First-principles data

When Cs2AgCrI6 [R-3m] is calculated with PBEsol+DMFT at 600 K, paramagnetic, the maximum DMFT instantaneous local moment √⟨m_z²⟩ is 3.70 μ_B, the largest long-lived local moment along one axis in paramagnetic DMFT is 3.5 μ_B and the paramagnetic bandgap Eg calculated with DMFT is 0.7 eV.
We ran PBEsol+DMFT at 600 K, paramagnetic on cubic BiMn7O12 and found that its maximum DMFT instantaneous local moment √⟨m_z²⟩ is 4.02 μ_B, its largest long-lived local moment along one axis in paramagnetic DMFT is 3.9 μ_B and its gap in the paramagnetic DMFT spectral function is 0.0 eV.
When TlCoCl3 [P63/mmc] is calculated with PBEsol+DMFT at 600 K, paramagnetic, the maximum DMFT instantaneous local moment √⟨m_z²⟩ is 2.89 μ_B, the largest long-lived local moment along one axis in paramagnetic DMFT is 2.9 μ_B and the paramagnetic bandgap Eg calculated with DMFT is 3.6 eV.
We ran PBEsol+DMFT at 600 K, paramagnetic on MnTeO3 [Pnma] and found that its maximum DMFT instantaneous local moment √⟨m_z²⟩ is 4.87 μ_B, its largest long-lived local moment along one axis in paramagnetic DMFT is 4.9 μ_B and its paramagnetic bandgap Eg calculated with DMFT is 4.0 eV.